formula & system & functional & remark & 0/-2 CTL referenced to the VBM of amorphous InGaZn₄O₇ [eV] \\
\hline
interstitial O near the interface of amorphous HfO2 on amorphous InGaZn4O7 & 5.1 Å into the amorphous InGaZn4O7 from interface 2, bonded to 2 Ga + 2 Zn at charge 0, bonded to 2 Ga + 2 Zn at charge -2 & DFT-r2SCAN & one site in one model; the glass itself may hold the carrier; the defect moves or rebonds away from this site; the same calculation in HSE06 missed its lab check & 0.73 \\